crystal & space group & system & theory & remark & principal ¹⁷⁷Hf hyperfine value (smallest in size) [MHz] & principal ¹⁷⁷Hf hyperfine value (middle in size) [MHz] & principal ¹⁷⁷Hf hyperfine value (largest in size) [MHz] \\
\hline
o-hafnium oxide & Pca21 & Mg–Si defect pair (MgHf–SiHf), charge -1, spin 1/2, about C1 symmetry, nucleus: Hf with 7 O at 2.09 to 2.22 Å, 3.58 Å from the atom with the most spin & HSE06 & this charge is never the stable one; the electron may be partly the host's own; the isotropic part lacks core polarization & -6.90 & -7.55 & -7.85 \\